DFT results

When Sc2WO6 in P321 is calculated with r2SCAN meta-GGA, the root-mean-square displacement of scandium along the c axis at 298 K is 0.074 Å, the r.m.s. amplitude of thermal vibration of Sc transverse to the c-axis at T = 298 K is 0.073 Å, the root-mean-square displacement of tungsten along the c axis at 298 K is 0.068 Å, the r.m.s. amplitude of thermal vibration of W transverse to the c-axis at T = 298 K is 0.060 Å, the root-mean-square displacement of oxygen along the c axis at 298 K is 0.078 Å and the r.m.s. amplitude of thermal vibration of O transverse to the c-axis at T = 298 K is 0.076 Å.